First-principles data

formula; symmetry; system; measured; method; remark; result
RbBa4TaNb12O22; I4mm; -; -; r2SCAN meta-GGA; -; "crystal density 6.90 g/cm^3; E_compound − E_competing phases 32 meV/atom; crystal binding energy relative to isolated atoms 6.61 eV per atom; DOS(E_F) 0.22 per eV per atom"
MnCu3 intermetallic; Pm-3m; -; -; r2SCAN meta-GGA; -; minimum anti-site pair energy -0.20 eV
Sr2Pt2In intermetallic; C2/c; (101) surface plane; -; r2SCAN+rVV10; -; E_vac − E_F 3.16 eV
Cs2MgS3; P-1; -; -; DFT (PBEsol); -; compression modulus 14 GPa
mercury cadmium zinc telluride Hg2CdZnTe4; R3m; -; -; r2SCAN+rVV10; -; E_form -0.33 eV per atom
Ca10CoCr9O40; I-4m2; -; -; r2SCAN+U; -; "shear modulus of elasticity 30 GPa; E 80 GPa"
Cu7Ta2Nb3VO18; C2/m; -; -; r2SCAN meta-GGA; -; "crystal density 5.77 g/cm^3; E_compound − E_competing phases 62 meV/atom; crystal binding energy relative to isolated atoms 5.87 eV per atom"
RuIr2Ga4Sn intermetallic; Pnn2; -; -; r2SCAN meta-GGA; -; net magnetic moment μ 0.00 μ_B/atom
iron oxyfluoride (FeOF); Cmmm; -; -; r2SCAN+U; -; compression modulus 157 GPa
lithium copper aluminum sulfide LiCuAl2S4; P-4m2; -; -; HSE06 hybrid DFT; -; "computed smallest direct band-gap energy E_g,dir 3.09 eV; crystal density 2.75 g/cm^3; E_compound − E_competing phases 20 meV/atom"
cadmium hafnium oxide Cd2Hf3O8; C2/m; -; -; r2SCAN meta-GGA; -; computed smallest direct band-gap energy E_g,dir 3.83 eV
GdGe26Si26Bi; R3m; -; -; HSEsol; the magnetic order is undecided; "highest magnetic moment on any atom 7.01 μ_B; saturation magnetization 0.07 T"
La4O5Te; P-3m1; -; -; r2SCAN meta-GGA; -; atomic volume 19.3 Å³/atom
nickel vanadium molybdenum oxide Ni2V4MoO15; C2/m; (001) surface plane; -; r2SCAN+rVV10; -; "semilocal ionization energy 6.57 eV; EA (semi-local DFT) 4.75 eV"
Cu3Be8Al intermetallic; R3m; (01-12) surface plane, slab: large; -; r2SCAN meta-GGA; -; "Cl adsorption energy (r2SCAN) -1.91 eV; E_ads of OH (r2SCAN) -2.30 eV; E_ads(Cl) − E_ads(OH) (r²SCAN) 0.39 eV"
calcium gallium telluride CaGa2Te4; I-4; -; -; HSE06 hybrid DFT; -; "computed smallest direct band-gap energy E_g,dir 2.72 eV; computed E_g (with SOC) 2.10 eV"
EuGe39Se32S8; P1; -; -; r2SCAN meta-GGA; -; "shear modulus of elasticity 11 GPa; E 29 GPa"
NiAs-type vanadium phosphide; P6_3/mmc; -; -; r2SCAN+rVV10; -; "shear modulus of elasticity 113 GPa; E 261 GPa"
BaGe; Cmcm; -; -; r2SCAN meta-GGA; -; net magnetic moment μ 0.00 μ_B/atom
thallium gallium molybdenum oxide TlGa3Mo3O11; P6_3mc; -; -; the study of doping limits (r2SCAN, against HSE06's band edges); -; "lowest Fermi level attainable by p-type doping, referenced to the VBM 0.83 eV; n-type doping limit below the CBM -0.22 eV"
zinc silicon phosphide (ZnSiP2); P-4m2; -; ZnSiP2 (I-42d): electronic permittivity 9.4 (in the basal plane); r2SCAN meta-GGA; -; clamped-ion permittivity ε_∞ computed with the r2SCAN functional 9.39
Rb2Ba2SeS2; R-3m; -; -; HSE06 hybrid DFT; -; net magnetic moment μ 0.00 μ_B/atom
Sc2TiWN5H; P1; -; -; r2SCAN meta-GGA; -; E_form -1.35 eV per atom
Sr5O4Te; I-4; -; -; r2SCAN meta-GGA; -; E_form -2.63 eV per atom